DFT results

* ZrW2Mo2C5 [P3m1]: PBEsol lowest optical phonon at the zone centre (negative if imaginary) 84.46 cm⁻¹, resistivity from phonons at 300 K (in the basal plane) 18.71 μΩ cm, resistivity from phonons at 300 K (along c) 66.55 μΩ cm, electron-phonon coupling constant λ 0.426, electrons' mean free path at 300 K 8.118 nm
* h-GaTe, shear strain of +1.8% between the [11-20] and [1-100] directions: rVV10 lowest optical phonon at the zone centre (negative if imaginary) 16.57 cm⁻¹